Simulation summary

Compound & Symmetry & Case & Functional & Remark & Result & expt. \\
\hline
Ga$_{2}$In$_{2}$S$_{2}$SeTe & Cm & - & HSE06+D3(BJ) & - & ΔH$_{f}$ -0.60 eV per atom & - \\
Ag4SnSb & P4/mmm & +1% biaxial strain in the (110) plane & HSE06 & - & DOS within ~0.2 eV of E$_{F}$ 0.348 states/eV per atom & - \\
AgCuIn2Se4 & I-4 & at 4 GPa & PBEsol & - & frequency of the lowest Γ-point optical mode (negative values denote imaginary frequencies) 26.01 cm⁻¹ & - \\
Rb2NaInBr4 & P2/m & - & HSE06 & - & theoretical energy band gap 3.68 eV & - \\
CaIn$_{2}$O$_{6}$Sn & R3 & -0.75% (10$\bar{1}$0) biaxial strain & PBEsol & - & strain energy 1.004 meV atom⁻¹; mean in-plane stress (negative in compression) -1.654 GPa & - \\
Sc$_{3}$Zr & P$\bar{6}$m2 & - & RPA@r2SCAN & doubtful: it includes the strain energy of another functional's geometry & ΔH$_{f}$ 0.02 eV per atom & - \\
PbSiTeO6 & P312 & - & PBEsol & - & theoretical minimum direct band gap 2.436 eV & - \\
AlGa$_{3}$N$_{4}$ & I$\bar{4}$2m & under uniaxial strain of -3% in the [001] direction & PBEsol & - & strain energy 5.067 meV atom⁻¹; σ$_{uniaxial}$ (tensile > 0) -4.585 GPa & - \\
AsHSrZn & P3m1 & - & LDA & - & theoretical energy band gap 1.05 eV & - \\
Al$_{2}$RhZr & P4/mmm & - & PET-MAD-S 1.6 (machine-learned potential) & - & incompressibility 145 GPa & - \\
Mg3ZnO4 & Pmm2 & at 4 GPa & PET-OMat-S (machine-learned potential) & - & V/N 11.2 Å3/atom & - \\
CaAgZn2 & R-3m & - & PET-OMat-S (machine-learned potential) & - & polycrystalline shear modulus in the Voigt-Reuss-Hill approximation 12.22 GPa; Young's modulus (Voigt–Reuss–Hill average) 33.11 GPa; C11 90.56 GPa; C12 50.31 GPa; C13 19.67 GPa; C33 35.87 GPa & - \\
SrCa2P2 & P-3m1 & - & HSE06 & - & theoretical energy band gap 2.36 eV & - \\
AgI$_{6}$LaRb$_{2}$ & P$\bar{3}$m1 & - & r2SCAN+D4 & - & conduction-band effective mass 0.75 m0 & - \\
AlBP2 & P-4m2 & -1.5% uniaxial strain along [110] & PET-MAD-S 1.6 (machine-learned potential) & - & V/N 15.7 Å3/atom & - \\
Ga$_{6}$HfLa$_{3}$Sc$_{2}$ & Cmmm & - & HISS & - & V/N 22.3 Å3/atom & - \\
As$_{2}$GeSnTe$_{4}$Ti$_{4}$ & I$\bar{4}$2m & under 4.5 GPa pressure & rVV10 & without LO-TO splitting & highest Γ-point phonon frequency 267 cm⁻¹ & - \\
Nb$_{2}$Ru & P$\bar{3}$m1 & using the Hf$_{2}$Ru cell parameters & r²SCAN & without LO-TO splitting & highest Γ-point phonon frequency 206 cm⁻¹ & - \\
CsKNaSb & P$\bar{3}$m1 & -4.5% axial strain along [11$\bar{2}$0] at fixed cross-section & r²SCAN & without LO-TO splitting & highest Γ-point phonon frequency 169 cm⁻¹ & - \\
BaNaSb & F$\bar{4}$3m & - & r²SCAN & - & V/N 41.4 Å3/atom & - \\
thortveitite-type lutetium disilicate & - & (100)-plane biaxial strain: +3%, cell clamped out of plane & PBEsol & - & frequency of the lowest Γ-point optical mode (negative values denote imaginary frequencies) 89.41 cm⁻¹; average high-frequency dielectric constant 3.301; direction-averaged n(0) 1.817 & Lu2Si2O7 (C2/m): refractive index = 1.74 (Ce-doped) \\
AlCa$_{2}$NO$_{2}$ & Cmc2$_{1}$ & - & r²SCAN & - & theoretical density 2.901 g/cm^3; mean distance to the closest neighbouring atom 1.986 Å; unit-cell edge length a 10.39 Å; unit-cell edge length b 6.147 Å; cell parameter along the c axis 5.489 Å; mean distance between the calcium site and the 4 closest atoms 2.293 Å & - \\
C$_{2}$GeSi & P$\bar{6}$m2 & under 1.5 GPa pressure & GFN1-xTB (tight binding) & doubtful: it relaxed to a cell whose proportions differ from the given one's by over 8% & V/N 16.9 Å3/atom & - \\
AuNiSrZn$_{2}$ & Cmcm & - & MACE-MPA-0 (machine-learned potential) & - & ΔH$_{f}$ -0.36 eV per atom & - \\